| compound | symmetry | case | theory | remark | result |
|---|---|---|---|---|---|
| Zr3N2 | Immm, orthorhombic | - | r2SCAN+SOC | - | formation energy per atom -1.6 eV per atom |
| GaIn5P4Sb2 | C222, orthorhombic | neutral indium vacancy (site 3 of 3), 24-atom supercell, referenced to the pure elements | r2SCAN meta-GGA | - | energy of formation 3.7 eV |
| AlWO4 | C2/m, monoclinic | sodium substitutional on aluminum, substituted fraction x = 1/6 | DSH | - | computed largest eigenvalue gap in the neighborhood of the Fermi level 3.310 eV; computed E_LUMO − E_HOMO 3.310 eV |
| Fe3Ta2Ti | P4/mmm, tetragonal | neutral iron vacancy (14-fold site), 24-atom supercell, referenced to the pure elements | AM05 | doubtful: it includes the strain energy of another functional's geometry | energy of formation 2.0 eV |
| ZnHgAs4 | F222 | - | PET-OMAD-S (machine-learned potential) | - | average volume per atom 23 Å3/atom |
| HgCd7Se7Te | P3m1, trigonal | - | HSE06 hybrid DFT | - | computed largest eigenvalue gap in the neighborhood of the Fermi level 0.662 eV; computed E_LUMO − E_HOMO 0.662 eV |
| AlCo2Si(110) | Fm-3m, cubic | film thickness 5.9 Å | BEEF-vdW | - | average DOS within approximately ±0.2 eV of the Fermi level 0.636 states/eV per atom; spin polarization near the Fermi level -0.83 %; maximum spin magnetic moment on a single atom 0.024 μB |
| Ir2USi2 | I4/mmm, tetragonal | hafnium substitutional on uranium, substituted fraction x = 1/6 | r2SCAN meta-GGA | - | average DOS within approximately ±0.4 eV of the Fermi level 0.418 states/eV per atom; spin polarization near the Fermi level 5.11 %; total spin magnetic moment of the cell 2.329 μB; maximum spin magnetic moment on a single atom 2.264 μB |
| Hg3STe2(100) | Cmc21, orthorhombic | film thickness 20.0 Å | DFT-LDA | doubtful: it includes the strain energy of another functional's geometry | surface formation energy 0.3 J/m2 |
| Ba2NiCu | R3m | - | GGA-PBEsol | - | average volume per atom 32 Å3/atom |
| Ag5Pt7(100) | P2/m, monoclinic | film thickness 5.9 Å | r2SCAN+SOC | doubtful: it includes the strain energy of another functional's geometry | surface formation energy 1.8 J/m2 |
| SrAg2GaSi | - | (100) film, about 9 Å thick (on the ordered crystal's own axes), with Zn for the outermost Ag | HSE06 hybrid DFT | - | work function 3.5 eV |
| LaPtAuAl5 | Imm2 | Sr substituting for La, 1 in 4 | MS0 | doubtful: it includes the strain energy of another functional's geometry | ΔE_sub 0.7 eV |
| ordered Sn0.125Ge0.5625Si0.3125 | Cm, monoclinic | bismuth substitutional on germanium (site 2 of 9), substituted fraction x = 1/27 | vdW-DF3-opt2 | - | average DOS within approximately ±0.4 eV of the Fermi level 0.171 states/eV per atom |
| Sb2Ge2O7 | C2/m, monoclinic | - | GGA-PBEsol | - | formation energy per atom -1.5 eV per atom |
| AuFe2Zr3 | - | slab cut parallel to the (101) plane, about 9 Å thick, orientation given in the ordered crystal's axes, with manganese in place of the outermost iron | HSE06 hybrid DFT | - | net spin moment 0.4 Bohr magnetons per atom |